r2SCAN+rVV10 run on amorphous SiO2 with 4.1 OH per nm², band of the bend of OH bonded to Si (one mode per cell) at the reacting site after the step O-H* + SiMe3Cl → O-SiMe2Cl* + CH4, 1.5 nm² cell (remark: such values missed their lab check in r2SCAN+rVV10; one small patch, and a learned potential made the glass; the product may have lower forms) finished: harm. freq. = 996 cm-1, harmonic frequency ω of the deuterated analog (D for H) = 780 cm-1
optB88-vdW//rev-vdW-DF2 run on the reaction 1/2 Ir(s) + N2O(g) → 1/2 IrO2(s) + N2(g) (remark: not checked against measurements) finished: electronic energy change of the reaction, ΔE = -1.89 eV, free energy change of the reaction at 200 °C, 1 bar of each gas = -1.82 eV, free energy change of the reaction at 300 °C, 1 bar of each gas = -1.80 eV, free energy change of the reaction at 400 °C, 1 bar of each gas = -1.78 eV
rev-vdW-DF2 run on the reaction Co(acac)* + H* → Co* + Hacac* on Co(0001), Hacac: acetylacetone (enol), acac: acetylacetonate (remark: this method missed its lab check; only an estimate, as no saddle converged) finished: activation energy Ea (reference: reactants adsorbed separately) = 1.34 eV
DFT (LDA) run on wurtzite AlN with 8.33% Mg and 8.33% Ti on the cation sublattice, (0001) film, biaxial strain ε = +3%, one quasi-random cation arrangement in an Al₄₀Mg₄Ti₄N₄₈ cell (remark: not checked against measurements) finished: ε11^S (static, ⊥ c) = 9.50, low-frequency dielectric constant for E ∥ c, clamped cell = 13.10
harmonic transition-state theory on optB88-vdW//rev-vdW-DF2 run on decomposition of chemisorbed or physisorbed AlH(CH₃) to surface-bound Al(CH₃) and H on Al/Ir-terminated IrAl(110) (remark: the same calculation in rev-vdW-DF2 missed its lab check on barriers; a bond is so stretched that an adsorbate may be little more than its pieces) finished: log10(kf/s⁻¹) at 200 °C = 11.7, log10(kf/s⁻¹) at 300 °C = 12.0, log10(kf/s⁻¹) at 400 °C = 12.2
DFT-PBEsol run on hcp Ru asymmetric GB, 58°, (5 -7 2 11)/(5 -3 -2 -1) (remark: not checked against measurements) finished: specific grain boundary energy = 2.34 J/m^2
LAK with a full core hole on r2SCAN geometries run on amorphous In-Ga-Zn-O (In:Ga:Zn = 10:1:1), O atom (neighbours In at 2.09 Å (which has 5 O), In at 2.15 Å (5 O), In at 2.31 Å (5 O), In at 2.51 Å (5 O); 2.47 Å from the defect) at an O vacancy (charge +2; the missing O was bonded to 4 In; nearest metals In at 2.2 Å, In at 2.5 Å, In at 2.6 Å, In at 2.6 Å and In at 3.7 Å), broadening = 1 eV, energy calibrated to expt. ZnO peak (remark: such values missed their lab check; a learned potential made the glass) finished: oxygen K-edge XAS onset (0.25 Mb cross-section threshold) = 531.18 eV, O K-edge XAS centroid (528–548 eV) = 538.02 eV, E_peak (O K-edge XAS, peak 1 of 3) = 533.1 eV, O K-edge absorption peak energy (2nd of 3 peaks) = 537.3 eV, O K-edge absorption peak energy (3rd of 3 peaks) = 545.4 eV
a collision-limit estimate on CCSD(T)//PBE0-D3(BJ) run on the gas-phase reaction LaCl2(NEtMe) → LaCl2 + NEtMe (remark: not checked against measurements) finished: maximum possible log10 k∞ at 200 °C, k∞ in s⁻¹ = -21.6, maximum possible log10 k∞ at 300 °C, k∞ in s⁻¹ = -14.4, maximum possible log10 k∞ at 400 °C, k∞ in s⁻¹ = -9.4
RPBE//rev-vdW-DF2 run on atomic C adsorbed on Al-terminated RuAl(100) (remark: the same calculation in rev-vdW-DF2 missed its lab check) finished: reaction energy of formation from gaseous CH₄ and gaseous H₂ = 2.68 eV
LAK on r2SCAN geometries run on amorphous In-Ga-Zn-O (In:Ga:Zn = 1:2:1), O atom (neighbours Ga at 1.88 Å (which has 4 O), Ga at 1.94 Å (4 O), In at 2.19 Å (5 O), In at 2.43 Å (5 O); 2.96 Å from the defect) at an O vacancy holding one H (charge 0; as H on metal; the missing O was bonded to 3 In and 1 Ga; nearest metals Ga at 2.2 Å, In at 2.4 Å, In at 2.5 Å, In at 2.6 Å and Zn at 3.1 Å) (remark: a learned potential made the glass; it may ionize in a larger cell; this form is never the stable one in HSE06) finished: s-projected atomic spin population (PAW sphere) = 0.012 electrons, atomic p spin population (PAW sphere) = 0.060 electrons
ωB97M-V//ωB97X-D3(BJ) run on gaseous (CH2SiH2)2, name: 1,3-disilacyclobutane finished: C 2p character of the orbital vacated on vertical ionization = 51 %, H 1s character of the orbital vacated on vertical ionization = 23 %, Si 3p character of the orbital vacated on vertical ionization = 22 %, RMS radius of the vertically ionized orbital = 2.0 Å
CCSD(T)//ωB97X-D3(BJ) run on gaseous MoF2Cl3, name: trichlorodifluoromolybdenum (remark: not checked against measurements) finished: AIE = 9.34 eV, electron affinity (vertical) = 3.54 eV, electron affinity E(optimized neutral) − E(optimized anion) = 4.01 eV, anion VDE = 4.29 eV
DFT-HSE06 run on single selenium atom adsorbed on a suspended GaSe monolayer (remark: the defect holds the carrier little better than the perfect sheet does; the same atoms are lower as another defect; such values missed their lab check) finished: (1−/2−) charge transition level above the VBM = 3.44 eV, (1−/2−) charge transition level below the CBM = -0.59 eV, position of the -1/-2 defect transition level relative to E_vac = -2.87 eV
DFT-r2SCAN run on amorphous indium zinc oxide with an atomic In:Zn ratio of 1:5, O atom (bonded to 4 Zn; 3.73 Å from the defect) at interstitial H (charge -1; as a hydroxyl; nearest metals Zn at 2.3 Å, Zn at 2.4 Å, Zn at 2.4 Å, Zn at 2.5 Å and In at 2.8 Å) (remark: such values missed their lab check; a learned potential made the glass; it may ionize in a larger cell; metals trap two of the electrons, and in HSE06 such forms are almost never as stable as charge +1) finished: ¹⁷O quadrupolar coupling constant C_Q = 2.69 MHz, ηQ = 0.33
harmonic transition-state theory on rev-vdW-DF2 run on reaction Ni(iPr-dad)2* → Ni(iPr-dad)* + iPr-dad* on Ni/Si-terminated NiSi(111), iPr-dad: 1,4-diisopropyl-1,4-diazabutadiene (remark: this method missed its lab check on barriers; the path may rise further; only an estimate, as no saddle converged) finished: log10(kf/s⁻¹) at 200 °C = 8.4, log10(kf/s⁻¹) at 300 °C = 9.0, log10(kf/s⁻¹) at 400 °C = 9.5, log10 of the reaction probability per gas-surface collision at 300 °C = 0.0
PBE0-D3(BJ) run on gas-phase reaction Ru(triaz)3 → Ru(triaz)2 + triaz, triaz: 1,3-diisopropyltriazenido finished: Ru-N internuclear distance to the outgoing ligand in the undissociated reactant = 2.051 Å, Wiberg-Mayer bond order to the leaving group (total) = 1.06, Bader charge of the leaving ligand in the reactant = -0.47 e, electronic dissociation energy to unrelaxed fragments = 465 kJ/mol
PBE0-D3(BJ)//ωB97X-D3(BJ) run on gas-phase dissociative electron attachment e⁻ + MoO2Cl2(NMe3) → MoO2Cl(NMe3)⁻ + Cl (remark: not checked against measurements; a ground state's spin is unsure) finished: thermodynamic threshold energy at 0 K = 2.39 eV
DFT-r2SCAN run on orthorhombic Hf0.5Zr0.5O2 between TiN(111) electrodes with 5.6 more O per nm², Hf atom (bonded to 7 O at 2.02 to 2.37 Å; 5.4 Å into the orthorhombic Hf0.5Zr0.5O2 from the electrode's outer plane that the polarization points away from) in a stack (remark: one small model of the interface; the oxide has a head-to-head domain wall) finished: Bader charge on Hf in the ground state = 2.73 e
r2SCAN ΔSCF on r2SCAN+rVV10 geometries run on bare Ir(111), Cl atom (in CH3Cl2Si; bonded to Si, and to Ir of the surface) of reacted SiMeCl3 (split into CH3Cl2Si (on Ir) and Cl (on Ir)), coverage 0.98 per nm² (remark: its lab check passed, but had no case like this; other products may be lower) finished: Cl 2p3/2 core-level binding energy relative to EF (calibrated against one experimental peak) = 198.81 eV
DFT-r2SCAN run on Si substituting for Ni at the coincidence interface of Si-terminated NiSi2(111) with Ti-terminated TiN(111), single antisite per 0.88 nm², domain-matched 7:12 in surface cells, rotated 10.9°, residual strain of -2.8% and -2.8% in the TiN (remark: this method missed its lab check; an idealized interface, with no sites tried inside the TiN; the conductor would break within itself first) finished: negative of the Rice–Wang embrittling potency for an antisite atom on the NiSi₂ fracture surface = -0.05 eV, change in work of separation normalized by interface area, antisite atom on the NiSi₂ fracture surface = -0.01 J/m^2
RPBE//r2SCAN+rVV10 run on Rh(111) + 1.0 Br nm⁻² (terrace), etch step *RhBr + *Br → RhBr2(g) (the Rh is an adatom, and takes Br from the terrace), 0.99 nm² supercell (remark: not checked against measurements; its electronic state is in doubt; r2SCAN+rVV10's magnetism here may be an artefact; the saddle may be that of another motion) finished: barrier height = 0.18 eV, barrier for the reverse step, starting from the adsorbed products = 0.41 eV
r2SCAN on r2SCAN+rVV10 geometries run on bare TiN(100), O atom (bonded to O, and to Ti of the surface; one of 2 alike) of intact adsorbed O2, coverage 0.86 per nm² finished: Bader charge on O in the ground state = -0.55 e, Bader charge on O in the core-hole state, including the charge of the hole = -0.39 e, increase in the adsorbate's Bader electron population with the core hole (an overestimate of the charge transfer) = 0.76
rev-vdW-DF2//r2SCAN+rVV10 run on pristine TiC(100) surface, etch step HCl(g) → Cl (on 1 Ti) + H (on 1 C) (HCl breaking its H-Cl bond), 1.21 nm² supercell (remark: not checked against measurements) finished: reaction energy ΔEr from the isolated reactants to the product = -1.11 eV
B2GP-PLYP-D3(BJ)//ωB97X-D3(BJ) run on the gas-phase dissociative ionization e⁻ + Ta(NtBu)(OH)2 → Ta(OH)2⁺ + NtBu + 2 e⁻ (remark: not checked against measurements; a ground state's spin is unsure) finished: thermodynamic threshold energy at 0 K = 12.94 eV